Calculated properties

With r2SCAN with semicore states, we obtain for an O atom (bonded to 1 In, 1 Ga and 1 Zn at 1.84 to 2.18 Å) in low-density non-crystalline InGaZnO4 (mass density 4.75 g/cm³) (no defects, quench #5) (remark: such values missed their lab check; a learned potential made the glass) a ¹⁷O NMR quadrupolar coupling parameter C_Q of 4.53 MHz.